Simulation summary

compound  symmetry  method  remark  energy of formation [eV/atom]
Hg2PbSTe2  P3m1, #156  WC  doubtful: it includes the strain energy of another functional's geometry  -0.08
AlCuPt  F-43m, #216  GGA-PBEsol  -  -0.25